Calculated properties

- V3Te (space group No. 223): r2SCAN+rVV10, harmonic minimum optical phonon frequency at q = 0 (r2SCAN, imaginary given as negative) 121 cm⁻¹, highest zone-centre mode frequency from r²SCAN, neglecting LO–TO splitting 290 cm⁻¹, lowest phonon frequency at cell-doubling wave vectors from r2SCAN (negative values denote imaginary modes) 85 cm⁻¹, largest-magnitude imaginary frequency in the r2SCAN phonon spectrum (shown as negative, 0 if none) 0 cm⁻¹, ω_max (r2SCAN) 299 cm⁻¹, average phonon frequency ⟨ω⟩ calculated with r2SCAN 224 cm⁻¹
- Ba2SrTeO6 (space group No. 148): r2SCAN, harmonic minimum optical phonon frequency at q = 0 (r2SCAN, imaginary given as negative) 35 cm⁻¹, highest zone-centre mode frequency from r²SCAN, neglecting LO–TO splitting 727 cm⁻¹, lowest phonon frequency at cell-doubling wave vectors from r2SCAN (negative values denote imaginary modes) 52 cm⁻¹, largest-magnitude imaginary frequency in the r2SCAN phonon spectrum (shown as negative, 0 if none) 0 cm⁻¹, ω_max (r2SCAN) 727 cm⁻¹, average phonon frequency ⟨ω⟩ calculated with r2SCAN 296 cm⁻¹
- Mg2NCl (space group R-3m): r2SCAN, harmonic minimum optical phonon frequency at q = 0 (r2SCAN, imaginary given as negative) 90 cm⁻¹, highest zone-centre mode frequency from r²SCAN, neglecting LO–TO splitting 485 cm⁻¹, lowest phonon frequency at cell-doubling wave vectors from r2SCAN (negative values denote imaginary modes) 68 cm⁻¹, largest-magnitude imaginary frequency in the r2SCAN phonon spectrum (shown as negative, 0 if none) 0 cm⁻¹, ω_max (r2SCAN) 639 cm⁻¹, average phonon frequency ⟨ω⟩ calculated with r2SCAN 308 cm⁻¹
- Y2AuS (space group Cmcm): r2SCAN, harmonic minimum optical phonon frequency at q = 0 (r2SCAN, imaginary given as negative) 44 cm⁻¹, highest zone-centre mode frequency from r²SCAN, neglecting LO–TO splitting 293 cm⁻¹, lowest phonon frequency at cell-doubling wave vectors from r2SCAN (negative values denote imaginary modes) 23 cm⁻¹, largest-magnitude imaginary frequency in the r2SCAN phonon spectrum (shown as negative, 0 if none) 0 cm⁻¹, ω_max (r2SCAN) 293 cm⁻¹, average phonon frequency ⟨ω⟩ calculated with r2SCAN 148 cm⁻¹